[r²SCAN+SOC] Ba2Cu4SnSb3 (space group P-4m2), neutral Cu vacancy (site 1 of 3), 30-atom cell: density of states within about 0.4 eV of the Fermi energy = 0.365 states/eV per atom
[DFT-r2SCAN] triclinic La₆As₂SbBi₃ (space group P1̄, #2): density of states within about 0.4 eV of the Fermi energy = 0.136 states/eV per atom